First-principles data

When γ-titanium monohydride (P42/mmc) (under 2.5 GPa pressure) is calculated with DFT-PBEsol, the near-Fermi-level density of states (DOS, window half-width ≈ 0.2 eV) is 0.555 states/eV per atom and the mean magnitude of the group velocity on the Fermi surface is 2.598 10⁵ m/s. We ran HSE06@PBE on tetragonal SnMgO2 (P4mm) and found that its calculated E_gap is 2.3 eV. We ran HSE03 on a sheet of HfZrS2Se2 (-1% biaxial strain in its plane) and found that its IP is 6.1 eV. When hexagonal Nb2CrN3 (P-6m2) is calculated with DFT-r2SCAN, the near-Fermi-level density of states (DOS, window half-width ≈ 0.4 eV) is 0.441 states/eV per atom.